Calculations on calcium bromapatite (Ca5(PO4)3Br) with r2SCAN yield a mean Bader charge (Ca) of 1.65 e, a mean Bader charge (P) of 3.87 e, a mean Bader charge (O) of -1.59 e and a mean Bader charge (Br) of -0.79 e.

Calculations on LaCuNb2O7Cl in P4/mmm, #123 with r2SCAN+U yield a mean Bader charge (La) of 2.20 e, a mean Bader charge (Cu) of 1.24 e, a mean Bader charge (Nb) of 2.88 e, a mean Bader charge (O) of -1.22 e and a mean Bader charge (Cl) of -0.63 e.

With r2SCAN, we obtain for FeGaCm3S7 in P63, #173 a mean Bader charge (Fe) of 1.07 e, a mean Bader charge (Ga) of 1.32 e, a mean Bader charge (Cm) of 1.89 e and a mean Bader charge (S) of -1.15 e.

Calculations on K2Cu2US4 in C2/m, #12 with r2SCAN yield a mean Bader charge (K) of 0.82 e, a mean Bader charge (Cu) of 0.46 e, a mean Bader charge (U) of 2.04 e and a mean Bader charge (S) of -1.15 e.

Calculations on La2MgZnS5 in Cmc21 with r2SCAN yield a mean Bader charge (La) of 1.94 e, a mean Bader charge (Mg) of 1.71 e, a mean Bader charge (Zn) of 0.93 e and a mean Bader charge (S) of -1.30 e.

Calculations on FeCoP6 in C2/m, #12 with r2SCAN yield a mean Bader charge (Fe) of 0.43 e, a mean Bader charge (Co) of 0.20 e and a mean Bader charge (P) of -0.11 e.

Calculations on Ca2MgBi2 in P21/c, #14 with r2SCAN+rVV10 yield a mean Bader charge (Ca) of 1.40 e, a mean Bader charge (Mg) of 1.48 e and a mean Bader charge (Bi) of -2.14 e.

With r2SCAN+rVV10, we obtain for NiTh6Cl15 in Im-3m, #229 a mean Bader charge (Ni) of -2.40 e, a mean Bader charge (Th) of 2.18 e and a mean Bader charge (Cl) of -0.71 e.